* orthorhombic BiSnAg$_{2}$Te$_{4}$ (Imma, #74), Imma configuration, 46% heteroatomic pairs: DFT-PBEsol DOS near E$_{F}$ (about ±0.4 eV) 0.326 states/eV per atom, energy difference ΔE with respect to the P2/m ordered configuration 2.009 meV atom⁻¹